tetragonal BeCd₄Te₅ (I4̄, No. 82), Se_Te (next to 4 Cd), 1 out of 20; DD-r2SCANH; theoretical widest gap in the density of states around EF 2.244 eV; theoretical energy separation between the highest filled and lowest empty states 2.244 eV
cubic Zn₄SeTe₃ (P4̄3m, No. 215), Znᵢ⁰, 32-atom supercell; HSE06; theoretical widest gap in the density of states around EF 1.385 eV; theoretical energy separation between the highest filled and lowest empty states 0.150 eV
rhombohedral Ga₃N₂P (R3, No. 146); evGW0@PBEsol; theoretical widest gap in the density of states around EF 1.040 eV; theoretical energy separation between the highest filled and lowest empty states 1.040 eV
triclinic SrLa₂P₂N₆ (P1̄, No. 2), V_N⁰ (site 3 of 3), 33-atom supercell; PBEsol; theoretical widest gap in the density of states around EF 1.602 eV; theoretical energy separation between the highest filled and lowest empty states 0.000 eV